DFT results

Task: estimate the Boltzmann equation in the hybrid HSE06 result for HgInAsSe in R3m (temperature: 300).
Answer: mean lattice thermal conductivity at 300 K by the Boltzmann equation in HSE06 2.20 W/(m K), lattice thermal conductivity in its worst direction at 300 K by the Boltzmann equation in HSE06 1.67 W/(m K), ratio of the best direction's lattice thermal conductivity to the worst's at 300 K by the Boltzmann equation in HSE06 1.48, mean width of the phonons, as a share of their frequency, at 300 K by the Boltzmann equation in HSE06 3.80 % and share of the lattice thermal conductivity that is tunnelling between modes at 300 K by the Boltzmann equation in HSE06 3.00 %

Task: estimate the Boltzmann equation in the hybrid HSE06 result for InSiO$_{3}$ in P$\bar{3}$1m (temperature: 300).
Answer: mean lattice thermal conductivity at 300 K by the Boltzmann equation in HSE06 27.10 W/(m K), lattice thermal conductivity in its worst direction at 300 K by the Boltzmann equation in HSE06 20.09 W/(m K), ratio of the best direction's lattice thermal conductivity to the worst's at 300 K by the Boltzmann equation in HSE06 1.52, mean width of the phonons, as a share of their frequency, at 300 K by the Boltzmann equation in HSE06 0.90 % and share of the lattice thermal conductivity that is tunnelling between modes at 300 K by the Boltzmann equation in HSE06 1.00 %

Task: estimate the Boltzmann equation in the hybrid HSE06 result for Ag2CdGeS4 in Pmn21 (temperature: 300).
Answer: mean lattice thermal conductivity at 300 K by the Boltzmann equation in HSE06 1.17 W/(m K), lattice thermal conductivity in its worst direction at 300 K by the Boltzmann equation in HSE06 0.99 W/(m K), ratio of the best direction's lattice thermal conductivity to the worst's at 300 K by the Boltzmann equation in HSE06 1.31, mean width of the phonons, as a share of their frequency, at 300 K by the Boltzmann equation in HSE06 4.30 % and share of the lattice thermal conductivity that is tunnelling between modes at 300 K by the Boltzmann equation in HSE06 10.00 %

Task: estimate the Boltzmann equation in the hybrid HSE06 result for Zn3V2O8 in Cmce (temperature: 300).
Answer: mean lattice thermal conductivity at 300 K by the Boltzmann equation in HSE06 2.41 W/(m K), lattice thermal conductivity in its worst direction at 300 K by the Boltzmann equation in HSE06 2.07 W/(m K), ratio of the best direction's lattice thermal conductivity to the worst's at 300 K by the Boltzmann equation in HSE06 1.36, mean width of the phonons, as a share of their frequency, at 300 K by the Boltzmann equation in HSE06 5.22 % and share of the lattice thermal conductivity that is tunnelling between modes at 300 K by the Boltzmann equation in HSE06 24.60 %

Task: estimate the Boltzmann equation in the hybrid HSE06 result for CaSO3 in R-3 (temperature: 300).
Answer: mean lattice thermal conductivity at 300 K by the Boltzmann equation in HSE06 1.99 W/(m K), lattice thermal conductivity in its worst direction at 300 K by the Boltzmann equation in HSE06 1.81 W/(m K), ratio of the best direction's lattice thermal conductivity to the worst's at 300 K by the Boltzmann equation in HSE06 1.29, mean width of the phonons, as a share of their frequency, at 300 K by the Boltzmann equation in HSE06 3.33 % and share of the lattice thermal conductivity that is tunnelling between modes at 300 K by the Boltzmann equation in HSE06 25.81 %

Q: What does Boltzmann equation in the hybrid HSE06 give for Mg$_{2}$ZnTe$_{3}$ in Cc (temperature: 300)?
A: The mean lattice thermal conductivity at 300 K by the Boltzmann equation in HSE06 is 10.67 W/(m K), the lattice thermal conductivity in its worst direction at 300 K by the Boltzmann equation in HSE06 is 10.19 W/(m K), the ratio of the best direction's lattice thermal conductivity to the worst's at 300 K by the Boltzmann equation in HSE06 is 1.12 and the mean width of the phonons, as a share of their frequency, at 300 K by the Boltzmann equation in HSE06 is 0.90 %.

Q: What does Boltzmann equation in the hybrid HSE06+D3 give for ScSbS3 in P21/m (temperature: 300)?
A: The mean lattice thermal conductivity at 300 K by the Boltzmann equation in HSE06 is 5.98 W/(m K), the lattice thermal conductivity in its worst direction at 300 K by the Boltzmann equation in HSE06 is 1.85 W/(m K), the ratio of the best direction's lattice thermal conductivity to the worst's at 300 K by the Boltzmann equation in HSE06 is 5.44, the mean width of the phonons, as a share of their frequency, at 300 K by the Boltzmann equation in HSE06 is 1.42 % and the share of the lattice thermal conductivity that is tunnelling between modes at 300 K by the Boltzmann equation in HSE06 is 3.31 %.

Task: estimate the Boltzmann equation in the hybrid HSE06 result for CaCu$_{2}$O$_{4}$ in I4$_{1}$/a (temperature: 300).
Answer: mean lattice thermal conductivity at 300 K by the Boltzmann equation in HSE06 14.75 W/(m K), lattice thermal conductivity in its worst direction at 300 K by the Boltzmann equation in HSE06 12.80 W/(m K), ratio of the best direction's lattice thermal conductivity to the worst's at 300 K by the Boltzmann equation in HSE06 1.46, mean width of the phonons, as a share of their frequency, at 300 K by the Boltzmann equation in HSE06 1.03 % and share of the lattice thermal conductivity that is tunnelling between modes at 300 K by the Boltzmann equation in HSE06 2.40 %

Q: What does Boltzmann equation in the hybrid HSE06 give for ordered Mg$_{0.2}$Zn$_{0.8}$O in Cm (temperature: 300)?
A: The mean lattice thermal conductivity at 300 K by the Boltzmann equation in HSE06 is 28.09 W/(m K), the lattice thermal conductivity in HSE06 at 300 K in the worst direction is 24.78 W/(m K), the ratio of the lattice thermal conductivity in HSE06 at 300 K in the best direction to that in the worst is 1.32, the mean width of the phonons, as a share of their frequency, in HSE06 at 300 K is 0.9 % and the share of the lattice thermal conductivity that is tunnelling between modes at 300 K by the Boltzmann equation in HSE06 is 1.39 %.

Q: What does Boltzmann equation in the hybrid HSE06 give for ZnSc$_{2}$O$_{4}$ spinel (temperature: 300)?
A: The mean lattice thermal conductivity at 300 K by the Boltzmann equation in HSE06 is 15.17 W/(m K), the lattice thermal conductivity in its worst direction at 300 K by the Boltzmann equation in HSE06 is 15.17 W/(m K), the ratio of the best direction's lattice thermal conductivity to the worst's at 300 K by the Boltzmann equation in HSE06 is 1.00, the mean width of the phonons, as a share of their frequency, at 300 K by the Boltzmann equation in HSE06 is 1.67 % and the share of the lattice thermal conductivity that is tunnelling between modes at 300 K by the Boltzmann equation in HSE06 is 3.77 %.

Q: What does Boltzmann equation in the hybrid HSE06 give for EuF2 in Fm-3m (temperature: 300) (remark: without scattering by spins)?
A: The mean lattice thermal conductivity at 300 K by the Boltzmann equation in HSE06 is 5.02 W/(m K), the lattice thermal conductivity in its worst direction at 300 K by the Boltzmann equation in HSE06 is 5.02 W/(m K) and the ratio of the best direction's lattice thermal conductivity to the worst's at 300 K by the Boltzmann equation in HSE06 is 1.00.

Task: estimate the Boltzmann equation in the hybrid HSE06 result for CaCd$_{7}$O$_{8}$ in P$\bar{6}$m2 (temperature: 300).
Answer: mean lattice thermal conductivity at 300 K by the Boltzmann equation in HSE06 11.67 W/(m K), lattice thermal conductivity in its worst direction at 300 K by the Boltzmann equation in HSE06 9.04 W/(m K), ratio of the best direction's lattice thermal conductivity to the worst's at 300 K by the Boltzmann equation in HSE06 1.87 and mean width of the phonons, as a share of their frequency, at 300 K by the Boltzmann equation in HSE06 3.39 %

Q: What does Boltzmann equation in the hybrid HSE06 give for ordered Sr$_{0.25}$Ca$_{0.75}$O in Cmmm (temperature: 300, grain: 20)?
A: The mean lattice thermal conductivity at 300 K by the Boltzmann equation in HSE06 is 9.15 W/(m K), the lattice thermal conductivity in its worst direction at 300 K by the Boltzmann equation in HSE06 is 8.21 W/(m K), the ratio of the best direction's lattice thermal conductivity to the worst's at 300 K by the Boltzmann equation in HSE06 is 1.23, the mean width of the phonons, as a share of their frequency, at 300 K by the Boltzmann equation in HSE06 is 2.38 %, the share of the lattice thermal conductivity that is tunnelling between modes at 300 K by the Boltzmann equation in HSE06 is 3.85 % and the mean lattice thermal conductivity in HSE06 at 300 K in grains of 20 nm is 3.62 W/(m K).

Q: What does Boltzmann equation in the hybrid HSE06 give for MgBe$_{2}$Te$_{3}$ in Cmc2$_{1}$ (temperature: 300)?
A: The mean lattice thermal conductivity at 300 K by the Boltzmann equation in HSE06 is 17.47 W/(m K), the lattice thermal conductivity in its worst direction at 300 K by the Boltzmann equation in HSE06 is 15.97 W/(m K), the ratio of the best direction's lattice thermal conductivity to the worst's at 300 K by the Boltzmann equation in HSE06 is 1.19, the mean width of the phonons, as a share of their frequency, at 300 K by the Boltzmann equation in HSE06 is 0.46 % and the share of the lattice thermal conductivity that is tunnelling between modes at 300 K by the Boltzmann equation in HSE06 is 0.44 %.

Task: estimate the Boltzmann equation in the hybrid HSE06 result for Ba$_{3}$Zn$_{2}$P$_{4}$ in C2/m (temperature: 300).
Answer: mean lattice thermal conductivity at 300 K by the Boltzmann equation in HSE06 1.97 W/(m K), lattice thermal conductivity in its worst direction at 300 K by the Boltzmann equation in HSE06 1.57 W/(m K), ratio of the best direction's lattice thermal conductivity to the worst's at 300 K by the Boltzmann equation in HSE06 1.56, mean width of the phonons, as a share of their frequency, at 300 K by the Boltzmann equation in HSE06 3.08 % and share of the lattice thermal conductivity that is tunnelling between modes at 300 K by the Boltzmann equation in HSE06 6.47 %

Task: estimate the Boltzmann equation in the hybrid HSE06 result for CuV2O6 in P-1 (temperature: 300) (remark: without scattering by spins).
Answer: mean lattice thermal conductivity at 300 K by the Boltzmann equation in HSE06 4.47 W/(m K), lattice thermal conductivity in its worst direction at 300 K by the Boltzmann equation in HSE06 2.36 W/(m K) and ratio of the best direction's lattice thermal conductivity to the worst's at 300 K by the Boltzmann equation in HSE06 2.76

Q: What does Boltzmann equation in the hybrid HSE06 give for SrIn$_{2}$As$_{2}$ in P6$_{3}$/mmc (temperature: 300) (remark: k-mesh untested)?
A: The mean lattice thermal conductivity at 300 K by the Boltzmann equation in HSE06 is 4.69 W/(m K), the lattice thermal conductivity in its worst direction at 300 K by the Boltzmann equation in HSE06 is 3.83 W/(m K) and the ratio of the best direction's lattice thermal conductivity to the worst's at 300 K by the Boltzmann equation in HSE06 is 1.34.

Q: What does Boltzmann equation in the hybrid HSE06 give for kesterite Ag$_{2}$ZnSnTe$_{4}$ (temperature: 300)?
A: The mean lattice thermal conductivity at 300 K by the Boltzmann equation in HSE06 is 1.86 W/(m K), the lattice thermal conductivity in its worst direction at 300 K by the Boltzmann equation in HSE06 is 1.83 W/(m K), the ratio of the best direction's lattice thermal conductivity to the worst's at 300 K by the Boltzmann equation in HSE06 is 1.03, the mean width of the phonons, as a share of their frequency, at 300 K by the Boltzmann equation in HSE06 is 3.27 % and the share of the lattice thermal conductivity that is tunnelling between modes at 300 K by the Boltzmann equation in HSE06 is 3.98 %.

Task: estimate the Boltzmann equation in the hybrid HSE06 result for BaCa$_{2}$O$_{3}$ in P$\bar{3}$m1 (temperature: 300).
Answer: mean lattice thermal conductivity at 300 K by the Boltzmann equation in HSE06 3.84 W/(m K), lattice thermal conductivity in its worst direction at 300 K by the Boltzmann equation in HSE06 3.28 W/(m K), ratio of the best direction's lattice thermal conductivity to the worst's at 300 K by the Boltzmann equation in HSE06 1.26, mean width of the phonons, as a share of their frequency, at 300 K by the Boltzmann equation in HSE06 3.64 % and share of the lattice thermal conductivity that is tunnelling between modes at 300 K by the Boltzmann equation in HSE06 7.94 %

Q: What does Boltzmann equation in the hybrid HSE06 give for carlfriesite (CaTe$_{3}$O$_{8}$) (temperature: 300)?
A: The mean lattice thermal conductivity at 300 K by the Boltzmann equation in HSE06 is 4.08 W/(m K), the lattice thermal conductivity in its worst direction at 300 K by the Boltzmann equation in HSE06 is 2.63 W/(m K), the ratio of the best direction's lattice thermal conductivity to the worst's at 300 K by the Boltzmann equation in HSE06 is 2.29, the mean width of the phonons, as a share of their frequency, at 300 K by the Boltzmann equation in HSE06 is 1.70 % and the share of the lattice thermal conductivity that is tunnelling between modes at 300 K by the Boltzmann equation in HSE06 is 9.13 %.

Q: What does Boltzmann equation in the hybrid HSE06 give for ordered AgIn$_{0.5}$Ga$_{0.5}$TeSe in C2 (temperature: 300)?
A: The mean lattice thermal conductivity at 300 K by the Boltzmann equation in HSE06 is 0.92 W/(m K), the lattice thermal conductivity in its worst direction at 300 K by the Boltzmann equation in HSE06 is 0.83 W/(m K), the ratio of the best direction's lattice thermal conductivity to the worst's at 300 K by the Boltzmann equation in HSE06 is 1.24, the mean width of the phonons, as a share of their frequency, at 300 K by the Boltzmann equation in HSE06 is 5.42 % and the share of the lattice thermal conductivity that is tunnelling between modes at 300 K by the Boltzmann equation in HSE06 is 10.24 %.

Q: What does Boltzmann equation in the hybrid HSE06 give for ordered Hg$_{0.8}$Zn$_{0.2}$S in R3m (temperature: 300)?
A: The mean lattice thermal conductivity at 300 K by the Boltzmann equation in HSE06 is 1.19 W/(m K), the lattice thermal conductivity in its worst direction at 300 K by the Boltzmann equation in HSE06 is 0.87 W/(m K), the ratio of the best direction's lattice thermal conductivity to the worst's at 300 K by the Boltzmann equation in HSE06 is 1.54, the mean width of the phonons, as a share of their frequency, at 300 K by the Boltzmann equation in HSE06 is 6.57 % and the share of the lattice thermal conductivity that is tunnelling between modes at 300 K by the Boltzmann equation in HSE06 is 14.02 %.

Q: What does Boltzmann equation in the hybrid HSE06 give for BeHgSi$_{2}$As$_{4}$ in I$\bar{4}$ (temperature: 300)?
A: The mean lattice thermal conductivity at 300 K by the Boltzmann equation in HSE06 is 10.71 W/(m K), the lattice thermal conductivity in its worst direction at 300 K by the Boltzmann equation in HSE06 is 9.27 W/(m K), the ratio of the best direction's lattice thermal conductivity to the worst's at 300 K by the Boltzmann equation in HSE06 is 1.23 and the mean width of the phonons, as a share of their frequency, at 300 K by the Boltzmann equation in HSE06 is 0.66 %.

Q: What does Boltzmann equation in the hybrid HSE06 give for MgNi$_{2}$F$_{6}$ in P4$_{2}$/mnm (temperature: 300) (remark: without scattering by spins)?
A: The mean lattice thermal conductivity at 300 K by the Boltzmann equation in HSE06 is 12.85 W/(m K), the lattice thermal conductivity in its worst direction at 300 K by the Boltzmann equation in HSE06 is 11.47 W/(m K) and the ratio of the best direction's lattice thermal conductivity to the worst's at 300 K by the Boltzmann equation in HSE06 is 1.36.